First-principles data

A (101) slab of orthorhombic TaRuSi (tantalum ruthenium silicide) [Pnma] was studied in DFT-r2SCAN, where its E_surf equals 2.6 J/m2. The (110) surface of Cs6Pb5InBr18 [P1] was studied in r²SCAN+rVV10 (remark: perhaps lowered by a distortion), where its E_surf equals 0.2 J/m2. A (111) slab of orthorhombic Y2MgTe4 (yttrium magnesium telluride) [Pnma] was studied in r²SCAN+rVV10, where its E_surf equals 0.6 J/m2. Within DFT-PBEsol, a (107) slab of tetragonal intermetallic Ta3Re2 [I4/mmm] is found to have an E_surf of 3.4 J/m2. Within DFT-r2SCAN, a (11-1) slab of monoclinic Sr3LuHfO5N [Cc] is found to have an E_surf of 0.9 J/m2. Within DFT-r2SCAN, a (100) slab of tetragonal ordered Ge0.5Si0.5S2 [I-4] is found to have an E_surf of 0.5 J/m2. Within r²SCAN+rVV10, a (110) slab of half-Heusler LiMgSb is found to have an E_surf of 0.3 J/m2. Within r²SCAN+U+rVV10, a (101) slab of monoclinic Ti4F15 (titanium fluoride) [P21] is found to have an E_surf of 0.2 J/m2. Within DFT-r2SCAN, a (100) slab of cubic LaCoSi (lanthanum cobalt silicide) [P213] (ISPIN = 1) is found to have an E_surf of 1.4 J/m2. Within DFT-r2SCAN, a (20-1) slab of monoclinic Tl2SiO5 [C2/c] is found to have an E_surf of 0.9 J/m2. Within r²SCAN+rVV10, a (123) slab of tetragonal NdAgCl4 (neodymium silver chloride) [I41/a] is found to have an E_surf of 0.4 J/m2. Within DFT-r2SCAN, the (11-20) surface of LiBi3SiO7 [P63] is found to have an E_surf of 0.5 J/m2.